With SevenNet-0 (machine-learned potential), we obtain for ZnHgSeTe (space group R3m) a B0 of 42 GPa.
With LDA, we obtain for Nb2W2Mo (space group I4/mmm) (+4.5% biaxial strain in the (001) plane) a relative change in the (001) interplanar spacing of -3.108 %.